one-shot HSE06 on r2SCAN+rVV10 orbitals and geometries run on t-HfO2 (112) slab in vacuum (P42/nmc, 16 cation layers), symmetry-restricted bare slab, Miller indices for a 3.6 × 3.6 × 5.2 Å cell (remark: not checked against measurements; keeps its phase only while its symmetry is held) finished: specific surface energy (mean of both faces) = 1.7 J/m², relative energy ΔE referenced to monoclinic P21/c bulk = 395.9 meV per cation